DFT results

With r2SCAN ΔSCF on r2SCAN+rVV10 geometries, we obtain for a surface Ti atom (bonded to 8 Si, and to N of the adsorbate; level with the adsorbate-free surface's top heavy atom) beside intact adsorbed pyrrole on bare (001) surface of C54-TiSi2 (adsorbed at a surface density of 0.64 × 10¹⁴ per cm²) (remark: its lab check passed, but had no case like this; the thin slab distorts; the surface is metastable, as it has a lower form) a Ti 2p3/2 chemical shift referenced to the substrate's own Ti 2p3/2 line of 0.56 eV, a Ti 2p3/2 initial-state shift vs. the substrate line of 0.86 eV and a core-hole screening contribution to the Ti 2p3/2 BE shift relative to the substrate signal of -0.30 eV. Calculations on a surface Ti atom (bonded to 5 N, and to N of the adsorbate; 0.1 Å below the adsorbate-free surface's top heavy atom; one of 2 alike) beside reacted NF3 (split into N (on N and Ti) and 3 × F (on Ti)) on bare (100) face of TiN (adsorbed at a surface density of 0.86 × 10¹⁴ per cm²) with r2SCAN ΔSCF on r2SCAN+rVV10 geometries (remark: its lab check passed, but had no case like this; other products may be lower) yield a Ti 2p3/2 chemical shift referenced to the substrate's own Ti 2p3/2 line of 0.17 eV, a Ti 2p3/2 initial-state shift vs. the substrate line of 0.11 eV and a core-hole screening contribution to the Ti 2p3/2 BE shift relative to the substrate signal of 0.06 eV.